First-principles data

Crystal & Symmetry & Case & Method & Result \\
\hline
monoclinic MgSn$_2$O$_3$ (magnesium tin oxide) & C2/m, no. 12 & 2D sheet, 2-layer & r2SCAN+rVV10 & EA 3.24 eV \\
tetragonal La$_2$BiO$_2$ (lanthanum bismuth oxide) & I4/mmm, no. 139 & antimony substituting for bismuth, 1 out of 5 & PET-MAD-S 1.6 (machine-learned potential) & substitution energy -0.24 eV \\
trigonal Mg$_2$CdO$_3$ (magnesium cadmium oxide) & P$\bar{3}$m1, no. 164 & (10$\bar{1}$0) facet, 10.6 Å thick layer & HSEsol & calculated energy gap 0.45 eV \\
orthorhombic PtGe$_2$ (platinum germanide) & Pnnm, no. 58 & neutral platinum on the germanium site, 24-atom cell, Ge-rich growth conditions & PET-OMat-S (machine-learned potential) & E$_{form}$ 1.61 eV \\